DFT-r2SCAN run on Cs2CaGeCl6 [Fm-3m] finished: softest optical mode frequency at q = 0 (negative if unstable) = 19.97 cm-1
DFT-r2SCAN run on K2ScSbTe3S [Pm, monoclinic], +1.2% axial strain in the [001] direction finished: softest optical mode frequency at q = 0 (negative if unstable) = 49.83 cm-1, mean electronic dielectric constant ε∞ = 8.276, long-wavelength refractive index n∞ averaged over polarisation directions = 2.877
HSE06+D3(BJ) run on 1T-NbSe2 [P-3m1], at 2 GPa finished: softest optical mode frequency at q = 0 (negative if unstable) = 164.5 cm-1
rVV10 run on Al2HfN2 [R-3m, rhombohedral] finished: softest optical mode frequency at q = 0 (negative if unstable) = 169.4 cm-1